- anti-aligned SnSe2 bilayer with a lateral offset midway between those of AbC AcB and AbC BaC stacking, stacking listed bottom to top, anions in uppercase, under an out-of-plane electric field D/ε0, positive pointing up, fixed atomic positions: r²SCAN+rVV10 (remark: not checked against measurements) energy relative to AbC AcB stacking at 2 V/nm 19.81 meV per unit cell